DFT results

When a 5-layer stack of WS2 in AbA BcB CaC AcA CbC stacking (sites labeled bottom to top, uppercase for anions and lowercase for cations) is calculated with rev-vdW-DF2 with spin-orbit coupling (remark: not checked against measurements), the atom-averaged electrostatic potential of layer 2 minus that of layer 1 (counting from the bottom) is -51.7 mV, the atom-averaged electrostatic potential of layer 3 minus that of layer 2 (counting from the bottom) is -60.9 mV, the atom-averaged electrostatic potential of layer 4 minus that of layer 3 (counting from the bottom) is -0.8 mV and the atom-averaged electrostatic potential of layer 5 minus that of layer 4 (counting from the bottom) is -67.8 mV.